Simulation summary

Ba3Pt4In4 in Immm
functional: DFT-r2SCAN
⟨V_Bader⟩(Ba): 24.8 Å^3
⟨V_Bader⟩(Pt): 29.4 Å^3
⟨V_Bader⟩(In): 21.7 Å^3

Ag3Sn2Si3P6 in I-43m
functional: DFT-r2SCAN
⟨V_Bader⟩(Ag): 19.3 Å^3
⟨V_Bader⟩(Sn): 22.2 Å^3
⟨V_Bader⟩(Si): 8.9 Å^3
⟨V_Bader⟩(P): 25.5 Å^3

Mg3Ag2Au4 in C2/c
functional: DFT-r2SCAN
⟨V_Bader⟩(Mg): 5.8 Å^3
⟨V_Bader⟩(Ag): 20.9 Å^3
⟨V_Bader⟩(Au): 24.7 Å^3

Fr2Se3 in Cmc21
functional: r²SCAN+rVV10
⟨V_Bader⟩(Fr): 43.3 Å^3
⟨V_Bader⟩(Se): 35.7 Å^3

MgMnRuGa in F-43m
functional: DFT-r2SCAN
⟨V_Bader⟩(Mg): 5.1 Å^3
⟨V_Bader⟩(Mn): 14.4 Å^3
⟨V_Bader⟩(Ru): 23.0 Å^3
⟨V_Bader⟩(Ga): 15.2 Å^3

KTlGe2Cl6 in C2/c
functional: r²SCAN+rVV10
⟨V_Bader⟩(K): 20.6 Å^3
⟨V_Bader⟩(Tl): 33.8 Å^3
⟨V_Bader⟩(Ge): 22.7 Å^3
⟨V_Bader⟩(Cl): 31.1 Å^3

La4Bi3Sb in P2/c
functional: r²SCAN+rVV10
⟨V_Bader⟩(La): 25.0 Å^3
⟨V_Bader⟩(Bi): 47.2 Å^3
⟨V_Bader⟩(Sb): 46.0 Å^3

Li2TlI2Br in P-4m2
functional: r²SCAN+rVV10
⟨V_Bader⟩(Li): 4.0 Å^3
⟨V_Bader⟩(Tl): 31.9 Å^3
⟨V_Bader⟩(I): 49.7 Å^3
⟨V_Bader⟩(Br): 46.6 Å^3